Computed values

## PuOs2Ge2 in I4/mmm
HSE06 results
net moment: 1.1 μB/atom

## Sc₂CrMnCSi₂ in Cm, 33% unlike-species pairs, Cm ordering
PBEsol results
net moment: 0.1 μB/atom